Simulation summary

| Crystal | Space group | Functional | Remark | Excess enthalpy over a mechanical mixture of Pnnm PbSe2 and Pnnm PbS2 [meV atom⁻¹] |
|---|---|---|---|---|
| PbSeS | Pmn21 | SG4 | doubtful: the cell and its end members may not have kept one structure | 10.98 |
| Pb2Se3S | Pm | DFT-PBEsol | doubtful: the cell and its end members may not have kept one structure | 1.450 |